DFT (r2SCAN) run on amorphous In-Ga-Zn oxide (In:Ga:Zn = 1:4:1), Ga atom (bonded to 5 O; 3.66 Å from the defect) at an O vacancy holding one H (charge -1; as H on metal; the missing O was bonded to 3 Ga and 1 Zn; nearest metals Ga at 1.5 Å, Ga at 1.8 Å, Zn at 2.2 Å, Ga at 2.4 Å and Zn at 3.4 Å) (remark: not checked against measurements; a learned potential made the glass; it may ionize in a larger cell; metals trap two of the electrons, and in HSE06 such forms are almost never as stable as charge +1; without the cell's charged background, about 0.2 eV higher per unit of positive charge; with the core hole its sign may differ) finished: initial-state Ga 1s binding-energy shift (relative to its element's mean in the defect-free film) = -0.35 eV, initial-state Ga 1s binding-energy shift (relative to the same atom without the defect) = -0.09 eV